Cr2Ir (Fd-3m), Sb dopant on a Cr site, 1 in every 16 substituted by HSE06 → density of states within about 0.4 eV of the Fermi energy 0.516 states/eV per atom
Sc4CoRu3C8 (I-42m) by r2SCAN → density of states within about 0.4 eV of the Fermi energy 0.421 states/eV per atom, mixing energy relative to ScRuC2 and ScCoC2 in the P4/nmm structure -0.707 meV per atom
Zr5Ge3 (Fmmm), neutral Zr vacancy (site 1 of 3), 32-atom cell by r²SCAN+SOC → density of states within about 0.4 eV of the Fermi energy 0.806 states/eV per atom
Y5Pd4Ga (P4/mmm) by PBEsol → density of states within about 0.4 eV of the Fermi energy 0.615 states/eV per atom
TaMoSi2C4 (P3m1), Sc dopant on a Mo site, 1 in every 4 substituted by r2SCAN → density of states within about 0.4 eV of the Fermi energy 0.331 states/eV per atom
Co6PtNi2Al3 (P-1), Fe dopant on a Ni site, 1 in every 4 substituted by HSE06 → density of states within about 0.4 eV of the Fermi energy 0.279 states/eV per atom, spin polarization near the Fermi level -10.81 %, total magnetic moment per cell 26.15 μB, largest local spin magnetic moment μ_spin 3.268 μB
Ca2Au4Zn3Ga (C222), Ni dopant on an Au site (site 3 of 3), 1 in every 12 substituted by PBEsol → density of states within about 0.4 eV of the Fermi energy 0.439 states/eV per atom
Fe3Ir8 (C2/m) by PBEsol → density of states within about 0.4 eV of the Fermi energy 1.058 states/eV per atom, spin polarization near the Fermi level 1.11 %, largest local spin magnetic moment μ_spin 2.342 μB
Ni3S4 (Fd-3m) by SCAN → density of states within about 0.4 eV of the Fermi energy 0.568 states/eV per atom
Ta2NbWC2 (P3m1), neutral Nb-on-W antisite defect, supercell size: 24 atoms by r²SCAN+rVV10 → density of states within about 0.4 eV of the Fermi energy 0.321 states/eV per atom
ordered In0.5Ga0.5Sn (P4/mmm), Tl dopant on an In site, 1 in every 8 substituted by LDA (remark: doubtful: the cells may differ in a second way, such as a distortion that only some of them made, so their differences needn't come from the stated change) → density of states within about 0.4 eV of the Fermi energy 0.482 states/eV per atom
TaCu2Zn3 (P4/mmm), neutral Zn-on-Ta antisite defect, supercell size: 24 atoms by HSE06 → density of states within about 0.4 eV of the Fermi energy 0.282 states/eV per atom
Ta5CN4 (P-6m2) by rev-vdW-DF2 → density of states within about 0.4 eV of the Fermi energy 0.316 states/eV per atom
TaMo4Se10 (P1), Sb substituting for Mo (site 3 of 4), 1 in 8 by rVV10 → density of states within about 0.4 eV of the Fermi energy 0.301 states/eV per atom
MgAuSe2O6 (P-1), neutral O interstitial, 30-atom cell by r2SCAN (remark: doubtful: the average over energy may be far from the value at the Fermi level itself, and can even change the other way) → density of states within about 0.4 eV of the Fermi energy 0.108 states/eV per atom
Ca2TaPt3Si4 (P-4m2), neutral vacancy on the Ta sublattice, supercell size: 40 atoms by r²SCAN+rVV10+SOC → density of states within about 0.4 eV of the Fermi energy 0.407 states/eV per atom
Pd12AuSn3 (P4/mmm) by rMS-RPBEl → density of states within about 0.4 eV of the Fermi energy 0.736 states/eV per atom
La2Cu2O5 (Pbam), Cd dopant on a Cu site, 1 in every 8 substituted by HSE06 → density of states within about 0.4 eV of the Fermi energy 0.173 states/eV per atom
MgSc2Pd3 (P4/mmm), neutral vacancy on the Pd sublattice (next to 6 Pd and 8 Sc), supercell size: 24 atoms by PBEsol → density of states within about 0.4 eV of the Fermi energy 0.592 states/eV per atom
Nb16CuPt (Cmmm) by LDA → density of states within about 0.4 eV of the Fermi energy 0.994 states/eV per atom
L12 TiAl3, Ir dopant on an Al site, 1 in every 24 substituted by HSE06 → density of states within about 0.4 eV of the Fermi energy 0.347 states/eV per atom
Hf2Ta2C3N (Pmmm), neutral Ta-on-Hf antisite defect (next to 4 C and 2 N), supercell size: 32 atoms by HSE06 → density of states within about 0.4 eV of the Fermi energy 0.212 states/eV per atom
La4PtSeS2 (P2/m), Br dopant on a S site (site 1 of 2), 1 in every 8 substituted by PBEsol → density of states within about 0.4 eV of the Fermi energy 0.639 states/eV per atom
Fe4Al3B2 (P4/mmm), Sn substituting for Al (next to 2 Al, 4 B and 8 Fe), 1 in 12 by HSEsol → density of states within about 0.4 eV of the Fermi energy 0.169 states/eV per atom